Simulation summary

With r²SCAN-D4//ωB97X-D3(BJ), we obtain for the gas-phase dissociative ionization e⁻ + MnCp(CO)(CNMe) → MnCp(CO)⁺ + CNMe + 2 e⁻ (CNMe: methyl isocyanide) (remark: not checked against measurements; a ground state's spin is unsure) a thermochemical threshold at 0 K of 8.11 eV.

Calculations on the gas-phase ion-pair formation e⁻ + Mn(EtCp)(OH) → Mn(EtCp)⁺ + OH⁻ + e⁻ with B2GP-PLYP-D3(BJ)//ωB97X-D3(BJ) (remark: not checked against measurements) yield a thermochemical threshold at 0 K of 9.01 eV.

Calculations on the gas-phase dissociative ionization e⁻ + TiCl2(NEtMe) → TiCl(NEtMe) + Cl⁺ + 2 e⁻ with CCSD(T)//ωB97X-D3(BJ) (remark: not checked against measurements) yield a thermochemical threshold at 0 K of 17.90 eV.

Calculations on the gas-phase dissociative electron attachment e⁻ + triaz → (CH3)2CHNNN + iPr⁻ (parent molecule: the neutral radical of the 1,3-diisopropyltriazenido ligand) with CCSD(T)//ωB97X-D3(BJ) (remark: not checked against measurements) yield a thermochemical threshold at 0 K of 0.84 eV.

With CCSD(T)//ωB97X-D3(BJ), we obtain for the gas-phase dissociative ionization e⁻ + SeCl(NHtBu) → SeCl⁺ + NHtBu + 2 e⁻ (remark: not checked against measurements) a thermochemical threshold at 0 K of 11.91 eV.

Calculations on the gas-phase dissociative ionization e⁻ + SnCl2(OMe2) → SnCl2⁺ + Me2O + 2 e⁻ with CCSD(T)//ωB97X-D3(BJ) (remark: not checked against measurements) yield a thermochemical threshold at 0 K of 10.78 eV.

Calculations on the gas-phase dissociative electron attachment e⁻ + BMe2(SiMe3) → BMe2 + SiMe3⁻ with ωB97M-V//ωB97X-D3(BJ) (remark: not checked against measurements) yield a thermochemical threshold at 0 K of 2.79 eV.

Calculations on the gas-phase dissociative electron attachment e⁻ + Co(EtCp)H → CoH⁻ + EtCp with CCSD(T)//ωB97X-D3(BJ) (remark: not checked against measurements; a ground state's spin is unsure) yield a thermochemical threshold at 0 K of 3.01 eV.

Calculations on F⁺ fragment ion production via e⁻ + MoF2Cl4 → MoFCl4 + F⁺ + 2e⁻ in the gas phase with CCSD(T)//ωB97X-D3(BJ) (remark: not checked against measurements; some of this molecule's thresholds have a large triples correction) yield a thermochemical threshold at 0 K of 20.23 eV.

With B2GP-PLYP-D3(BJ)//ωB97X-D3(BJ), we obtain for the gas-phase dissociative electron attachment e⁻ + Cu(acac)(thf) → Cu(thf) + acac⁻ (acac: acetylacetonato, thf: tetrahydrofuran) (remark: not checked against measurements) a thermochemical threshold at 0 K of 1.35 eV.

Calculations on the gas-phase dissociative electron attachment e⁻ + MoCp(NH2)2 → MoCp(NH2) + NH2⁻ with CCSD(T)//ωB97X-D3(BJ) (remark: not checked against measurements; a ground state's spin is unsure) yield a thermochemical threshold at 0 K of 2.42 eV.

With B2GP-PLYP-D3(BJ)//ωB97X-D3(BJ), we obtain for the gas-phase dissociative ionization e⁻ + Nb(SiMe3)Cl4 → NbCl4 + SiMe3⁺ + 2 e⁻ (remark: not checked against measurements) a thermochemical threshold at 0 K of 7.96 eV.